Simulation summary

According to r2SCAN+rVV10, glassy Si$_{0.78}$Al$_{0.22}$O$_{0.667}$N$_{0.815}$ (remark: a learned potential made the glass) has a density ρ of 2.88 g/cm³. At the r2SCAN+rVV10 level, glassy 69TiO$_2$-14.9Sc$_2$O$_3$-16.1SiO$_2$ (mol%) (remark: a learned potential made the glass) shows a density ρ of 3.613 g/cm³, a Young's modulus of 114.257 GPa, an average cation coordination of 5.486, a mean bond length of 1.954 angstrom and a formation energy per atom of -3.367 eV per atom. At the r2SCAN+rVV10 level, glassy 60.1SiO$_2$-18.2Y$_2$O$_3$-16.8Al$_2$O$_3$-4.9B$_2$O$_3$ (mol%) (remark: a learned potential made the glass) shows a density ρ of 3.31 g/cm³. At the r2SCAN+rVV10 level, amorphous Sb30P8Te62 (remark: a learned potential made the glass) shows a density ρ of 5.713 g/cm³, a Young's modulus of 21.790 GPa, a mean number of nearest neighbours of 2.656, a mean bond length of 2.834 angstrom and a formation energy per atom of 0.046 eV per atom. According to a learned potential, glassy 39.1Al$_2$O$_3$-39.1SiO$_2$-11.3Ta$_2$O$_5$-10.5TiO$_2$ (mol%) has a density ρ of 3.510 g/cm³, an atom density of 73.581 atoms/nm³ and a mean coordination of the cations of 4.450. At the r2SCAN+rVV10 level, glassy 39ZrO$_2$-35.2TiO$_2$-14.5Al$_2$O$_3$-11.3Lu$_2$O$_3$ (mol%) (remark: a learned potential made the glass) shows a density ρ of 5.265 g/cm³, a Young's modulus of 125.909 GPa, an average cation coordination of 5.724, a mean bond length of 2.039 angstrom and a formation energy per atom of -3.481 eV per atom. At the r2SCAN+rVV10 level, amorphous Si92Al8 oxide (remark: a learned potential made the glass) shows a density ρ of 2.214 g/cm³, a Young's modulus of 72.164 GPa, an average cation coordination of 4.005, a mean bond length of 1.629 angstrom and a formation energy per atom of -2.979 eV per atom. At the r2SCAN+rVV10 level, glassy 47.1Al$_2$O$_3$-35.3SiO$_2$-17.6ZrO$_2$ (mol%) (remark: a learned potential made the glass) shows a density ρ of 3.257 g/cm³, a Young's modulus of 124.493 GPa, an average cation coordination of 4.600, a mean bond length of 1.819 angstrom and a formation energy per atom of -3.186 eV per atom.